First-principles data

Crystal; Symmetry; Case; Theory; Work function φ [eV]
Ni3AuZn2; P4/mmm; (110) surface, 7.9 Å film; AM05; 4.42
intermetallic Pd4Au3Sn(100) surface; I4/mmm; 6.3 Å thick film; r2SCAN+D3(BJ); 4.94